Q: What does r²SCAN+U give for CaCrLaO6Ta (space group Pc)?
A: The ΔHf is -3.21 eV/atom.

Task: estimate the r²SCAN+rVV10 result for AgGeMg2Se4 (space group I-42m).
Answer: ΔHf -0.73 eV/atom

Q: What does DFT (r2SCAN) give for Au2Ga (space group P21/m)?
A: The ΔHf is -0.15 eV/atom.

Task: estimate the r²SCAN+rVV10 result for KNaIn2Br4 (space group P2/m).
Answer: ΔHf -1.25 eV/atom

Task: estimate the DFT (r2SCAN) result for CrIrO6Sr (space group P312).
Answer: ΔHf -1.82 eV/atom

Q: What does DFT (r2SCAN) give for Li2Pd2Cd2InSn (space group P-4m2)?
A: The ΔHf is -0.47 eV/atom.

Q: What does DFT (r2SCAN) give for Mn3VZr2 (space group R-3m)?
A: The ΔHf is -0.17 eV/atom.

Q: What does DFT (r2SCAN) give for HfZrTiRh (space group Imm2)?
A: The ΔHf is -0.44 eV/atom.

Task: estimate the DFT (r2SCAN) result for tinaksite (Ca2HK2NaO20Si7Ti).
Answer: ΔHf -2.96 eV/atom

Q: What does DFT (r2SCAN) give for TiAu2Zn6 (space group C2/m)?
A: The ΔHf is -0.17 eV/atom.

Task: estimate the r²SCAN+rVV10 result for CsPaSe2 (space group P2_1/m).
Answer: ΔHf -1.50 eV/atom

Task: estimate the DFT (r2SCAN) result for NiPd3Se6 (space group R3).
Answer: ΔHf -0.29 eV/atom